First-principles data

* Ge2PtSe5S [Cm]: r²SCAN+rVV10 mass density 6.367 g/cm3, mean nearest-neighbour distance 2.475 Å, a 13.44 Å, lattice constant b 3.612 Å, length of lattice vector c 8.609 Å, ∠(a, c) of the conventional cell 106.7 deg
* monoclinic SnPb2S2I2 [C2/m, no. 12]: DFT (r2SCAN) mass density 5.818 g/cm3, mean nearest-neighbour distance 2.896 Å, a 13.69 Å, lattice constant b 4.252 Å, length of lattice vector c 8.483 Å, ∠(a, c) of the conventional cell 100.3 deg
* In3NO3 [R-3m]: DFT (r2SCAN) mass density 7.033 g/cm3, mean nearest-neighbour distance 2.124 Å, a 6.438 Å, length of lattice vector c 16.04 Å, mean first-shell distance at the In site 2.192 Å
* NaMg4As3 [R-3m]: DFT (PBEsol) mass density 3.122 g/cm3, mean nearest-neighbour distance 2.666 Å, a 4.383 Å, length of lattice vector c 33.09 Å, mean first-shell distance at the Mg site 2.659 Å
* hexagonal BaRh2Ga3 [P6/mmm, no. 191]: DFT (r2SCAN) mass density 7.877 g/cm3, mean nearest-neighbour distance 2.706 Å, a 5.955 Å, length of lattice vector c 3.791 Å, mean distance between the gallium site and the 8 closest atoms 2.768 Å
* TaMoS3Te [P3m1]: r²SCAN+D3(BJ) mass density 6.835 g/cm3, mean nearest-neighbour distance 2.489 Å, a 3.335 Å, length of lattice vector c 12.63 Å, mean distance between the molybdenum site and the 6 closest atoms 2.560 Å
* triclinic NbN2F4 [P-1, no. 2]: rVV10 mass density 2.805 g/cm3, mean nearest-neighbour distance 1.724 Å, a 3.457 Å, lattice constant b 4.542 Å, length of lattice vector c 7.439 Å, mean distance between the niobium site and the 6 closest atoms 2.026 Å
* orthorhombic MgZn2Cd4O7 [Imm2, no. 44]: DFT (r2SCAN) mass density 5.995 g/cm3, mean nearest-neighbour distance 2.037 Å, a 3.383 Å, lattice constant b 23.86 Å, length of lattice vector c 4.917 Å, Zn–neighbour distance averaged over the 4 closest atoms 1.982 Å